Calculated properties

| compound | space group | system | theory | remark | result | experiment |
|---|---|---|---|---|---|---|
| SnWO5 | Pmm2, orthorhombic | - | PET-OMat-S (machine-learned potential) | doubtful: it relaxed to a cell whose proportions differ from the given one's by over 8% | min. optical phonon freq. at Γ (imag. as negative) -136.5 cm-1 | - |
| AgBiS2 | R-3m, rhombohedral | - | PBEsol | - | min. optical phonon freq. at Γ (imag. as negative) 69.60 cm-1 | - |
| Ba2LaNbO6 | C2/m, monoclinic | - | PBEsol | - | min. optical phonon freq. at Γ (imag. as negative) 64.91 cm-1; mean high-frequency relative permittivity 4.930; direction-averaged n(0) 2.220 | - |
| cubic perovskite SrTiO3 | - | +1% equibiaxial strain in (001) | LDA | - | min. optical phonon freq. at Γ (imag. as negative) -98.40 cm-1; mean high-frequency relative permittivity 6.390 | unstrained SrTiO3 (perovskite, Pm-3m): electronic permittivity = 5.2 |
| Ni6GeSi2 | P-62m | - | MACE-MPA-0 (machine-learned potential) | - | min. optical phonon freq. at Γ (imag. as negative) 127.6 cm-1 | - |
| CsCl-type CoGa | - | -0.8% [111] uniaxial strain | PET-MAD-S 1.6 (machine-learned potential) | - | min. optical phonon freq. at Γ (imag. as negative) 242.0 cm-1 | - |
| ZrSn2PtS8 | C2/m, monoclinic | - | PET-OMAD-S (machine-learned potential) | - | min. optical phonon freq. at Γ (imag. as negative) -74.19 cm-1 | - |
| Si2GeSn | Pmm2, orthorhombic | +3% equibiaxial strain in (001), other strain components zero | GFN1-xTB (tight binding) | - | min. optical phonon freq. at Γ (imag. as negative) 71.47 cm-1 | - |
| cubic BaZrO3 | - | -1.5% equibiaxial strain in (001) | PBE | - | min. optical phonon freq. at Γ (imag. as negative) 87.50 cm-1; mean high-frequency relative permittivity 4.873 | unstrained BaZrO3 (Pm-3m): electronic permittivity = 4 |
| MnVP2Br2 | Pm | - | SevenNet-0 (machine-learned potential) | - | min. optical phonon freq. at Γ (imag. as negative) 56.72 cm-1 | - |
| ZrTaV2N4 | R-3m, rhombohedral | - | PET-OMAD-S (machine-learned potential) | - | min. optical phonon freq. at Γ (imag. as negative) -210.2 cm-1 | - |
| CrMoO6 | Pmm2 | - | SevenNet-l3i5 (machine-learned potential) | doubtful: it relaxed to a cell whose proportions differ from the given one's by over 8% | min. optical phonon freq. at Γ (imag. as negative) -390.5 cm-1 | - |
| HfGeO4 | Cmmm | - | MACE-MPA-0 (machine-learned potential) | - | min. optical phonon freq. at Γ (imag. as negative) 134.4 cm-1 | - |
| Cd2SSe | P3m1, trigonal | - | PBEsol | - | min. optical phonon freq. at Γ (imag. as negative) 37.12 cm-1 | - |
| ZrTiGeSi3 | C2 | - | PET-OMat-S (machine-learned potential) | - | min. optical phonon freq. at Γ (imag. as negative) 133.6 cm-1 | - |
| Ga2AlAs2Sb | P3m1, trigonal | - | MACE-MPA-0 (machine-learned potential) | - | min. optical phonon freq. at Γ (imag. as negative) 44.97 cm-1 | - |